Al1 N2 Sc1 (space group No. 6), V_Al^0 center (site 1 of 4), 32-atom cell; r²SCAN (remark: doubtful); mean radial shift ⟨Δr⟩ of the defect's first neighbours (negative if inward): 0.222 Å; max. displacement of host atoms: 0.313 Å
KLa2TaO6 (space group R3), neutral Ta-on-La antisite (site 2 of 2), 30-atom cell; r²SCAN; mean radial shift ⟨Δr⟩ of the defect's first neighbours (negative if inward): -0.300 Å; max. displacement of host atoms: 0.535 Å